Computed values

Cs2InBiBrCl5 in I4mm
functional: HSE
remark: doubtful: it includes the strain energy of another functional's geometry
enthalpy of mixing ΔH_mix from the Fm-3m end members Cs2InBiCl6 and Cs2InBiBr6: -3.096 meV/atom

Cs2InBiBr4Cl2 in I4/mmm
functional: PBE+D3(BJ)
remark: doubtful: it includes the strain energy of another functional's geometry
enthalpy of mixing ΔH_mix from the Fm-3m end members Cs2InBiCl6 and Cs2InBiBr6: 1.661 meV/atom